First-principles data

Bi1 Sc2 Te1 [Pbcm] | Meep, on r²SCAN+rVV10 | 365 nm extinction ratio as a wire-grid polarizer 24.2 dB | wire-grid transmission for the passed polarisation at 365 nm 67 %